Calculated properties

We ran PBEsol on Si2N2O (#36) and found that its lowest zone-center optical phonon frequency (negative if imaginary) is 175.5 1/cm, its average electronic part of the relative permittivity is 3.392 and its directionally averaged long-wavelength refractive index is 1.842. Experiment gives it a refractive index of 1.855 (sinoite, at 589 nm, greatest principal value).

When zinc-blende ZnTe (biaxial ε_∥ = -2%, (110) plane) is calculated with GW (G₀W₀@PBE), the calculated energy gap is 1.99 eV. Experimentally, unstrained ZnTe (cubic, F-43m) has a band gap of 2.26 eV (300 K).

We ran PBEsol on SrYbMg4Sb4 (P2/m) and found that its lowest zone-center optical phonon frequency (negative if imaginary) is 59.31 1/cm.

We ran PBEsol on Al4PAs2Sb (#25) (+0.8% axial strain in the [100] direction) and found that its cell length a is 4.097 Å, its unit cell dimension b is 8.148 Å, its lattice parameter c is 5.699 Å, its ρ is 3.583 g/cc, its mean nearest-neighbour (NN) spacing is 2.446 Å and its distance from antimony to the closest atom in its first coordination shell is 2.614 Å.

We ran vdW-DF-cx on CuSnO2 (#99) (remark: doubtful: it includes the strain energy of another functional's geometry) and found that its enthalpy of formation is -0.87 eV/atom.

We ran PBEsol on Cd3Be3S5Se (#156) and found that its ρ is 4.248 g/cc, its mean nearest-neighbour (NN) spacing is 2.231 Å, its cell length a is 3.775 Å, its lattice parameter c is 19.12 Å and its ⟨d⟩ from the Be site to its 4 NNs is 2.219 Å.

When GaP (#166) (biaxial ε_∥ = +1.5%, (0001) plane) is calculated with HSE06@PBE, the calculated lowest direct band-gap energy E_dir is 1.784 eV. In experiments on unstrained GaP (F-43m), the smallest direct gap is 2.8 eV.

When ScAlO3 (#161) is calculated with PBEsol, the m_h* (harmonic average over directions) is 1.088 m_0, the G_VRH is 103.3 GPa, the E_VRH is 262.3 GPa, the elastic constant C11 is 383.4 GPa and the elastic constant C12 is 178.1 GPa. When ScAlO3 (perovskite, Pnma) is measured, the shear modulus is 140 GPa (isotropic aggregate).

When BiAlO3 (#160) is calculated with TPSS, the electron effective mass m* is 0.28 m_0.

We ran PBE on ordered AlSb0.75As0.25 (#38) and found that its bulk modulus B is 53 GPa.

We ran MACE-MPA-0 (machine-learned potential) on MnZnTe2 (#166) and found that its elastic constant C44 is 25.53 GPa, its Poisson's ratio (Voigt–Reuss–Hill average) is 0.293, its v_L (polycrystal) is 3.555 km s⁻¹, its v_t (polycrystal) is 1.924 km s⁻¹ and its Debye temperature Θ_D from the average sound velocity is 220.9 K.

When Cs2SnI6 (Fm-3m) is calculated with rSCAN, the calculated energy gap is 0.42 eV.

When LaAlTe3 (P3m1) is calculated with r2SCAN+D3(BJ) (remark: without LO-TO splitting), the highest optical phonon frequency at Γ is 360 1/cm.

We ran rigid-ion Morse (force field) on cubic perovskite MgTiO3 and found that its lowest zone-center optical phonon frequency (negative if imaginary) is -167.8 1/cm.

We ran rev-vdW-DF2 on GeBi2Sb2I2 (#166) (biaxial ε_∥ = -1.6%, (0001) plane) and found that its E(ε) − E(0) is 3.870 meV per atom and its average of the two in-plane principal stresses (tension taken as positive) is -1.147 GPa.

When InGaPAs (P-4m2) (+0.75% biaxial strain in the (001) plane) is calculated with PBE0@PBE, the calculated energy gap is 1.80 eV.